First-principles data

Calculations on cleavage through a sheet of O on N sites in the (10-10) plane of tantalum nitride (TaN) [P-6m2] (WC-type structure, 2.95 O per nm² or 1 per 4 primitive cells of the plane, neutral cell, cut between atomic planes 1.70 Å apart, with N outermost on one side and Ta on the other) with PBEsol on rescaled r²SCAN geometries (remark: not checked against measurements; may be of another magnetic state) yield a change in work of separation per O solute atom vs. the undoped crystal, without surface relaxation of -2.82 eV, a peak cohesive stress in unrelaxed cleavage, approximated by the stress at r2SCAN's peak-stress opening of 57.2 GPa and a relative change in peak traction compared with the pure crystal, estimated at the r2SCAN peak opening of -9.1 %.